Simulation summary

| formula | space group | system | functional | remark | substitution energy [eV] |
|---|---|---|---|---|---|
| L12 Pt3Sn | Pm-3m | W substituting for Sn, 1 in 8 | r2SCAN+rVV10+SOC | doubtful | 1.10 |
| δ′-niobium(III) nitride | - | Ti-on-Nb substitution (Ti_Nb), site fraction 1/18 | MACE-MPA-0 (machine-learned potential) | - | -1.37 |
| CV2 | P-3m1 | Zr substituting for V, 1 in 18 | r²SCAN | - | 1.00 |
| Ta2CrB6 | P6/mmm | Al substituting for B (site 1 of 2), 1 in 24 | HSE | - | 4.85 |
| Mg2Ti3AlS8 | R-3m | Au-on-Mg substitution (Au_Mg), site fraction 1/4 | r²SCAN | - | 2.67 |
| KTlO2 | R-3m | H-on-O substitution (H_O), site fraction 1/26 | HSE | - | 3.11 |
| CaCuBi | P4/nmm | Sn-on-Bi substitution (Sn_Bi), site fraction 1/8 | HSE | - | 0.33 |
| Rh2Cu | P-3m1 | Zn substituting for Cu, 1 in 9 | GGA-PBEsol | - | -0.74 |
| tetragonal barium tungsten oxide | - | Cs-on-Ba substitution (Cs_Ba), site fraction 1/4 | HSE | doubtful: it includes the strain energy of another functional's geometry | 6.70 |
| LaYMn4Si4 | P4/mmm | Re substituting for Mn, 1 in 12 | GGA-PBEsol | - | 0.30 |
| IrSn | P-3m1 | vanadium-on-Sn substitution, site fraction 1/18 | r2SCAN+SOC | - | 0.56 |
| Ti2SiN | P63/mmc | Sn substituting for Si, 1 in 8 | vdW-DF2 | doubtful: it includes the strain energy of another functional's geometry | 1.03 |
| Zn2Sn2AsSb3 | C2 | Te substituting for Sb (site 1 of 2), 1 in 12 | r²SCAN | doubtful | 0.09 |
| HfRhGe | P31m | Ga-on-Ge substitution (Ga_Ge) (next to 3 Hf and 6 Rh), site fraction 1/9 | PET-OMAD-S (machine-learned potential) | - | 0.14 |
| LaScTl2Se4 | P2/m | Hf-on-Sc substitution (Hf_Sc), site fraction 1/4 | HSE | - | 1.85 |
| ordered InAs0.5Sb0.5 | P1 | Se-on-Sb substitution (Se_Sb) (site 1 of 2), site fraction 1/8 | HSE | doubtful | -0.08 |